- tetragonal (P42/nmc) ZrO2 co-doped with 12.5 at.% Lu and 12.5 at.% Ta (cation basis), zero stress, one Zr24Lu4Ta4O64 special quasirandom structure (SQS): r2SCAN+rVV10 (remark: not checked against measurements) Hill-averaged bulk modulus 195 GPa, arithmetic mean of the Voigt and Reuss shear moduli 69 GPa
- pristine RuAl (110) facet, Si atom (bonded to O and 3 C) of intact adsorbed SiMe3(OH), surface concentration Γ = 1.00 nm⁻²: r2SCAN ΔSCF on r2SCAN+rVV10 geometries (remark: its lab check passed, but had no case like this; the hole is probably overscreened in this small cell) Si 2p3/2 XPS peak position on a Fermi-referenced binding-energy scale calibrated with one measured line 101.47 eV
- Al-doped polar orthorhombic ZrO2 (Pca2₁) with Al on 6.25% of cation sites and charge-compensating vacancies on 1.56% of O sites, polar-phase (111) in-plane lattice, ε∥ = +2%, this phase in its lowest-energy epitaxial orientation, single quasirandom Zr30Al2O63 supercell: DFT (PBEsol) (remark: not checked against measurements; the best-oriented polar phase is strongly distorted) shortest pseudocubic lattice parameter 5.067 angstrom, intermediate axis length of the pseudocubic unit cell 5.074 angstrom, maximum pseudocubic lattice parameter 5.285 angstrom
- a rearranged form of amorphous Al2O3 with OH, after adsorbing 5.4 HCl per nm², 1.11 nm² cell: HSE06//r2SCAN+rVV10 (remark: a rebuilt layer, which a real surface needn't reach; one patch of a glass that a learned potential made) vacuum level offset between the modified and unmodified surfaces (modified minus unmodified), referenced to the bulk-like region of the slab 1.76 eV
- bare monoclinic HfO2(001), surface Hf atom (bonded to 6 O, and to Cl of the adsorbate; 1.2 Å below the adsorbate-free surface's top heavy atom; one of 2 alike) beside reacted BCl3 (split into BCl2 (on Hf and O) and Cl (on Hf)), coverage 0.95 per nm²: r2SCAN on r2SCAN+rVV10 geometries (remark: the surface is metastable, as it has a lower form; other products may be lower) Bader charge on Hf in the ground state 2.63 e, net Bader charge of the core-ionized hafnium atom, core-hole charge included 2.77 e, initial-state Hf 4f7/2 CLS range over like atoms (max − min) 0.13 eV
- a-In–Ga–Zn–O with cation ratio In:Ga:Zn = 4:2:3, O atom (bonded to 4 In; 3.10 Å from the defect) at interstitial H (charge -1; as H on metal; nearest metals Zn at 1.6 Å, In at 2.1 Å, In at 2.9 Å, In at 3.0 Å and In at 3.1 Å): r2SCAN meta-GGA (remark: such values missed their lab check; a learned potential made the glass; usually not the lowest form at this charge) C_Q (e²qQ/h) of ¹⁷O -3.21 MHz, EFG asymmetry parameter η 0.28
- gas-phase reaction AlF3(NH2Me) → AlF3 + MeNH2: ωB97M-V//PBE0-D3(BJ) (remark: this method missed its lab check) bond strength as the dissociation enthalpy at T = 298 K 179.3 kJ/mol, reaction Gibbs energy, ΔrG, at T = 298 K and p = 1 bar 135 kJ/mol, reaction Gibbs energy, ΔrG, at T = 500 K and p = 1 bar 103 kJ/mol, reaction Gibbs energy, ΔrG, at T = 700 K and p = 1 bar 73 kJ/mol
- gas-phase reaction Mo(acac)3 → Mo(CH3C(O)CHC(CH2)O)(acac)2 + H, acac: acetylacetonate: a collision-limit estimate on PBE0-D3(BJ) with Lindemann falloff (remark: not checked against measurements) upper bound on the rate constant as log10(k/s⁻¹), 300 °C, 100 Pa N2 -14.7